DFT results

MnS2, two-dimensional structure / DFT-r2SCAN (remark: not the ground state; doubtful) / E_vac − E_CBM: 5.40 eV
Hf3S4Se2, two-dimensional structure / DFT-PBE / E_vac − E_CBM: 5.02 eV
ordered W0.5Mo0.5S2, two-dimensional structure / DFT-r2SCAN / E_vac − E_CBM: 4.24 eV
SnO, sheet, +1% uniaxial strain along a shortest lattice vector, other dimensions held / WC / E_vac − E_CBM: 2.27 eV
HfZrS4, sheet, +3% uniaxial strain in its plane, at right angles to a shortest lattice vector / PBE0@PBE / E_vac − E_CBM: 4.43 eV
ScTeCl, two-dimensional structure, in-plane uniaxial ε = +3.6%, ⊥ shortest lattice translation / DFT-HSE06 / E_vac − E_CBM: 4.47 eV
W2Se3Te, sheet, +0.8% biaxial strain in its plane / r2SCAN+SOC (remark: doubtful) / E_vac − E_CBM: 3.62 eV
ordered GeTe0.5Se0.5, two-dimensional structure, uniaxial strain of +2% parallel to the shortest primitive vector / HSE06@PBE (remark: doubtful) / E_vac − E_CBM: 3.50 eV
CdCl2, two-dimensional structure / PBE+D3(BJ) / E_vac − E_CBM: 4.04 eV
ScSbSTe2, two-dimensional structure / LAK (remark: doubtful) / E_vac − E_CBM: 4.57 eV
CdSnCl6, sheet / DFT (LDA) / E_vac − E_CBM: 5.34 eV
ordered WSe1.5S0.5, two-dimensional structure, strained +2.4% along both in-plane axes / DFT-r2SCAN (remark: doubtful) / E_vac − E_CBM: 4.01 eV